{"formula": "TaNi₆Cd", "sg": "P4/mmm", "xc": "N12", "enthalpy of formation [eV per atom]": -0.2}
{"formula": "CdHfF₆", "sg": "Fm3̄m", "xc": "PET-MAD-S 1.6 (machine-learned potential)", "enthalpy of formation [eV per atom]": -3.5}
{"formula": "Ni₃Au₃Ag₂", "sg": "Fmm2", "xc": "DFT (r2SCAN)", "remark": "doubtful", "enthalpy of formation [eV per atom]": 0.2}
{"formula": "Mg₄SbPN₆", "sg": "Cm", "xc": "rVV10", "remark": "doubtful: it includes the strain energy of another functional's geometry", "enthalpy of formation [eV per atom]": -0.7}
{"formula": "Pt₅Sn", "sg": "P6̄2m", "xc": "PET-OMat-S (machine-learned potential)", "enthalpy of formation [eV per atom]": -0.2}
{"formula": "Sr₄BaS₅", "sg": "I4/mmm", "xc": "SOGGA11", "enthalpy of formation [eV per atom]": -1.9}
{"formula": "Al3BP3As", "sg": "Pmm2", "xc": "DFT (r2SCAN)", "enthalpy of formation [eV per atom]": -0.5}
{"formula": "Sc₃In₂GaN₆", "sg": "P3m1", "xc": "rev-vdW-DF2", "remark": "doubtful: it includes the strain energy of another functional's geometry", "enthalpy of formation [eV per atom]": -1.0}
{"formula": "TiPtGe", "sg": "P6₃/mmc", "xc": "DFT (r2SCAN)", "enthalpy of formation [eV per atom]": -0.8}
{"formula": "BaAg₃Ga", "sg": "I4mm", "xc": "r2SCAN+D3(BJ)", "enthalpy of formation [eV per atom]": -0.2}
{"formula": "Ru₂Si", "sg": "Fm3̄m", "xc": "MACE-MPA-0 (machine-learned potential)", "enthalpy of formation [eV per atom]": -0.1}
{"formula": "BaZn3In", "sg": "I4mm", "xc": "DFT (r2SCAN)", "enthalpy of formation [eV per atom]": -0.3}